{"compound": "cyclo[C(CHCH)CHCHCHCH] adsorbed on Rh(211)", "method": "rev-vdW-DF2", "smallest bond length between C of the adsorbate and Rh of the surface [Å]": 2.07, "maximum C–C bond distance in the adsorbate [Å]": 1.49}
{"compound": "CH₃CCHCCH₂ adsorbed on the Al/Rh termination of RhAl(110)", "method": "rev-vdW-DF2", "smallest bond length between C of the adsorbate and Rh of the surface [Å]": 2.22, "smallest bond length between C of the adsorbate and Al of the surface [Å]": 1.98, "smallest bond length between H of the adsorbate and Rh of the surface [Å]": 2.01, "maximum C–C bond distance in the adsorbate [Å]": 1.51}